Computed values

At the DFT-r2SCAN level, hexagonal perovskite Ba₅Nb₄O₁₅ shows an enthalpy of formation of -3.21 eV atom⁻¹. At the r2SCANh level, Ruddlesden–Popper Sr₃V₂O₇ shows an enthalpy of formation of -3.07 eV atom⁻¹. According to DFT-r2SCAN, Hf₆Fe₁₆Si₇ [Fm3̄m] has an enthalpy of formation of -0.40 eV atom⁻¹. According to DFT-HSE06, VWO₄ [Pbcn] has an enthalpy of formation of -2.29 eV atom⁻¹. According to DFT-r2SCAN, Yb2S3 [Ia-3] has an enthalpy of formation of -2.02 eV atom⁻¹. According to DFT-r2SCAN, Zr₂Co₅AlB₂ [P4/mbm] has an enthalpy of formation of -0.50 eV atom⁻¹. At the DFT-r2SCAN level, LaTh2Si6 [I41/amd] shows an enthalpy of formation of -0.64 eV atom⁻¹. According to r2SCAN+rVV10, ScAlSe3 [Ama2] has an enthalpy of formation of -1.47 eV atom⁻¹.